Computed values

adsorbed CH₃NHC on Al/Co-terminated CoAl(110) | RPBE//rev-vdW-DF2 (remark: the same calculation in rev-vdW-DF2 missed its lab check) | formation energy (against CH4(g), NH3(g) and H2(g)): 2.23 eV
one Hf atom on free-standing monolayer 1H-WS2 with O in place of one S of the upper face | RPBE on r2SCAN+rVV10 geometries (remark: the same calculation in r2SCAN+rVV10 missed its lab check; a lower state that displaces an atom of the sheet isn't counted) | binding energy (at its deepest site, against the free atom, positive if bound): 2.70 eV | energy relative to an adatom on the pristine sheet (at its deepest site): -1.37 eV